{"compound": "interstitial H in amorphous InGaZnO4 (cooling rate of 270 × 10¹² K/s)", "system": "structure 5, 168 atoms per cell, E_F = E_C, μ = ½E(H2)", "method": "DD-PBE0", "remark": "a learned potential made the glass; the activation energy is too high, to judge by measurements", "E_f + E_m (lowest formation energy, long-range migration barrier), q = +1 [eV]": 0.39}
{"compound": "pristine MgO(100)", "system": "ordered monolayer of the alcohol C12H26O (R-OH → RO* + H*, R = dodecyl, H* on a surface anion), coverage 3.79 molecules nm⁻², 1 per surface cell", "method": "rev-vdW-DF2", "remark": "this kind of calculation missed its lab check; protons moved, so the layer isn't quite the equation's product", "monolayer thickness d between the uppermost atoms of the uncoated substrate and of the molecules, neglecting H [Å]": 12.1}